DFT results

Crystal & Space group & System & Method & Remark & Result \\
\hline
tetragonal AsCa$_{2}$K$_{2}$Sb & P4mm, #99 & - & DD-r2SCANH & - & calculated smallest direct gap 2.803 eV \\
trigonal N$_{2}$ScY & P3m1, #156 & - & TM & doubtful: the gap is so narrow that the bands may be crossed or inverted & calculated smallest direct gap 0.718 eV \\
monoclinic HgSe$_{2}$Te$_{2}$Zn$_{3}$ & Cm, #8 & - & r2SCAN & - & m$_{e}$* 0.08 m_0 \\
rhombohedral AlO$_{3}$Ti & R$\bar{3}$, #148 & - & PBEsol+DMFT & - & maximum long-time d-shell magnetic moment in the paramagnetic phase 0.628 μB; largest instantaneous d-electron local moment 1.360 μB; ratio of the quasiparticle effective mass to the band mass 2.169 \\
SrRuGa3 & I4mm & - & OFR2 & - & volume per atom 20.0 Å^3/atom \\
cubic As$_{4}$Ge$_{3}$ & P$\bar{4}$3m, #215 & - & r2SCAN & - & ΔH$_{f}$ -0.01 eV per atom \\
monoclinic HfK$_{2}$Se$_{3}$SnTe & Pm, #6 & - & LDA & doubtful: it includes the strain energy of another functional's geometry & ΔH$_{f}$ -1.03 eV per atom \\
rhombohedral MgSSeZn & R3m, #160 & -0.8% isotropic strain within the (10$\bar{1}$0) plane & LDA & - & volume per atom 22.2 Å^3/atom \\
rhombohedral Mg$_{4}$SSe$_{2}$Te & R3m, #160 & - & HSE06 & - & ΔH$_{f}$ -1.33 eV per atom \\
Sr2YLuAg2Se6 & Cm & - & PBEsol & - & volume per atom 24.8 Å^3/atom \\
RbNiPF6 & P3 & - & r2SCAN+rVV10 & - & largest local magnetic moment (spin contribution) 1.670 μB \\
tetragonal In$_{2}$Ni & I4/mcm, #140 & - & r2SCAN & - & volume per atom 18.5 Å^3/atom \\
rhombohedral Hf$_{2}$MnTi$_{3}$ & R$\bar{3}$m, #166 & - & optPBE-vdW & without LO-TO splitting & ω$_{max}$(Γ) 273 cm⁻¹ \\
cubic AgCd$_{2}$Sn & F$\bar{4}$3m, #216 & - & LDA & - & volume per atom 20.5 Å^3/atom \\
rhombohedral CaSe$_{2}$Zn & R$\bar{3}$m, #166 & - & HSE06 & - & volume per atom 22.4 Å^3/atom \\
rhombohedral Br$_{6}$In$_{2}$NaY & R3, #146 & - & r2SCAN & - & ΔH$_{f}$ -1.63 eV per atom \\
cubic CoFeSnV & F$\bar{4}$3m, #216 & - & SevenNet-l3i5 (machine-learned potential) & without LO-TO splitting & ω$_{max}$(Γ) 219 cm⁻¹ \\
Co2HfSi2 & I4/mmm & - & HISS & - & min. optical phonon freq. at Γ (imag. as negative) 145.4 cm⁻¹ \\
tetragonal MoSb$_{2}$Ti$_{5}$ & P$\bar{4}$m2, #115 & - & r2SCAN & doubtful & intrinsic resistivity at 300 K 138.1 μΩ cm \\
rhombohedral lanthanum orthoferrite & - & under 5 GPa & PBEsol+DMFT & - & maximum long-time d-shell magnetic moment in the paramagnetic phase 4.604 μB; largest instantaneous d-electron local moment 4.639 μB \\
rhombohedral Al$_{3}$Ga$_{4}$InP$_{8}$ & R3m, #160 & - & r2SCAN+rVV10 & - & calculated smallest direct gap 1.607 eV \\
MoIr3 & P63/mmc & +2.4% biaxial strain in the (11-20) plane, other dimensions held & OFR2 & - & DOS near E$_{F}$ (about ±0.2 eV) 0.651 states/eV per atom; energy relative to the unstrained structure 42.02 meV per atom; average in-plane normal stress (+ tensile, − compressive) 18.81 GPa \\
cubic AgAl$_{4}$Ca & F$\bar{4}$3m, #216 & - & r2SCAN & doubtful & DOS near E$_{F}$ (about ±0.2 eV) 0.656 states/eV per atom \\
orthorhombic Al$_{3}$AsGaSb$_{3}$ & Pmm2, #25 & - & optB88-vdW & - & volume per atom 28.4 Å^3/atom \\
LaScTe & P4/nmm & - & LDA & - & ΔH$_{f}$ -1.02 eV per atom \\
tetragonal Mg$_{4}$NiRh & P4/mmm, #123 & - & LDA & doubtful & DOS near E$_{F}$ (about ±0.2 eV) 0.373 states/eV per atom \\
cubic F$_{6}$LiMoNa$_{2}$ & Fm$\bar{3}$m, #225 & - & LDA (VWN) & - & m$_{e}$* 0.58 m_0 \\
trigonal Cu$_{2}$Pd & P$\bar{3}$m1, #164 & - & LDA & without LO-TO splitting & ω$_{max}$(Γ) 269 cm⁻¹ \\
tetragonal HfNTa$_{2}$ & P4/nmm, #129 & - & PET-OMat-S (machine-learned potential) & without LO-TO splitting & ω$_{max}$(Γ) 544 cm⁻¹ \\
monoclinic BrHSeTl$_{2}$ & P2$_{1}$/m, #11 & +2.4% (001) biaxial strain, out-of-plane dimension fixed & r2SCAN & - & energy relative to the unstrained structure 3.050 meV per atom; average in-plane normal stress (+ tensile, − compressive) 0.668 GPa \\
rhombohedral CdS$_{3}$SeZn$_{3}$ & R3m, #160 & - & PET-OMat-S+D3(BJ) (machine-learned potential) & - & K$_{0}$ 68 GPa \\
tetragonal Br$_{5}$ClRb$_{2}$Te & I4, #79 & - & rev-vdW-DF2 & doubtful: it includes the strain energy of another functional's geometry & E$_{mix}$ (ref. Rb$_{2}$TeBr$_{6}$ and Rb$_{2}$TeCl$_{6}$, both I4/m) 4.110 meV per atom \\